When the gas-phase reaction B(OtBu)3 → B(OtBu)2 + OtBu is calculated with PBE0-D3(BJ), the r(B-O), leaving ligand, reactant geometry is 1.365 angstrom, the total Mayer-Wiberg bond order to the leaving ligand is 1.08, the relaxed force constant of the bond that breaks is 587 N/m, the q_Bader(LG), reactant (LG = leaving group) is -0.79 e and the electronic dissociation energy with fragments kept at their geometries in the reactant is 559 kJ mol⁻¹.
When P on N's site in beta-Si3N4 [P63/m] (on the N site with 3 Si neighbours at a mean 1.74 Å, net spin 0 μB at charge 0 and 1 μB at charge -1) is calculated with HISS + one-dimensional multiphonon theory with HSE06 coupling (remark: one charge is never the lowest (negative U); the carrier changes its orbital on the way; such values missed their lab check badly, and real capture can be far faster), the direct multiphonon-emission cross section for conduction-band electron capture at 300 K, q = 0 is 5.3e-16 cm².
When a C11b MoSi2 bicrystal with S-for-Si substitution at its (112)[1-10] symmetric tilt boundary (1.22 solute atoms per nm²) is calculated with r2SCAN, the nearest-neighbor S-Si distance (shortest) is 2.12 angstrom, the nearest-neighbor S-Mo distance (shortest) is 2.46 angstrom, the Q_Bader of solute S is -1.28 e and the segregation-induced normal expansion of the grain boundary, relative to the undecorated boundary is -0.01 angstrom.
We ran PBEsol on Sr and Hf co-doped wurtzite GaN (12.5% and 12.5% of cation sites, respectively) (stress-free, one quasi-random Ga36Sr6Hf6N48 cell) (remark: not checked against measurements) and found that its c-axis longitudinal acoustic velocity with piezoelectric stiffening is 6.23 km s⁻¹.
We ran LDA on GaN (wurtzite), La content 16.7% of cation sites (stress-free, one quasi-random Ga40La8N48 cell) (remark: not checked against measurements) and found that its clamped static relative permittivity perpendicular to the c axis is 13.08 and its ε∥(0) for E ∥ c at fixed strain is 14.87.
We ran CCSD(T)//PBE0-D3(BJ) on the gas-phase reaction Zn(OtBu)2 → Zn(OH)(OtBu) + Me2C=CH2 (remark: not checked against measurements) and found that its enthalpy of activation at 298 K (one step) is 255.4 kJ mol⁻¹.
When a Zn atom (bonded to 4 O at 1.92 to 2.05 Å) in a-In–Ga–Zn–O with cation ratio In:Ga:Zn = 1:1:2 (defect-free, quenched sample 1) is calculated with r2SCAN (remark: such values missed their lab check; a learned potential made the glass), the C_Q(⁶⁷Zn) is 31.5 MHz and the quadrupole asymmetry parameter η is 0.11.
When a polar o-phase (Pca21) HfO2 (001) film with 6 layers of metal ions and vacuum on both sides (polar axis c, 1×2 cell, with 2 × (OH⁻ added on the positive face and H⁺ added on the negative face), doped with 1 Ca for Hf and 1 O vacancy per 52 Å² cell, dopants in the outermost cation layer at the polarization's positive face) is calculated with r2SCAN on r2SCAN+rVV10 geometries (remark: the same calculation in r2SCAN+rVV10 missed its lab check), the segregation energy from the film's middle (negative if favorable) is -0.448 eV per Ca.
When the ligand transfer F* + BCl3 → Cl* + BFCl2, which hands Cl to a top Si atom (originally bonded to 3 O and 1 F) on amorphous SiO2 surface with an F coverage of 4.1 nm⁻² (1.45 nm² cell) is calculated with rev-vdW-DF2//r2SCAN+rVV10 (remark: not checked against measurements; one patch of a glass that a learned potential made), the adsorption energy E_ads prior to reaction, with negative values for exothermic adsorption is -0.38 eV, the reaction energy from the separated reactants to the separated products is -0.03 eV, the energy of the adsorbed product state with respect to the separated reactants is -0.18 eV and the ΔE_des of the gaseous product is 0.15 eV.
We ran optB88-vdW//rev-vdW-DF2 on CH2CHC(O)CHCC adsorbed on the Rh (211) facet (remark: the same calculation in rev-vdW-DF2 missed its lab check) and found that its E_f [CH4(g)/H2O(g)/H2(g) reference] is 5.95 eV.
When gaseous RuCl2(CO)4⁺ (doublet, cation of: tetracarbonyldichlororuthenium) is calculated with ωB97X-D3(BJ), the q_Hirshfeld(Ru) is 0.36 e, the Hirshfeld partial charge on each chlorine atom is 0.01 e, the lowest carbonyl ligand Hirshfeld charge q(CO) is 0.14 e, the maximum Hirshfeld ligand charge q_max(CO) is 0.17 e, the net Hirshfeld spin population at the Ru site is 0.01 and the spin population (Hirshfeld) of each chlorine atom is 0.50.
We ran r2SCAN-D4//ωB97X-D3(BJ) on the gas-phase ion-pair formation e⁻ + LaMe2(OH) → LaMe2⁺ + OH⁻ + e⁻ (remark: not checked against measurements) and found that its 0 K thermochemical limit for the reaction is 8.71 eV.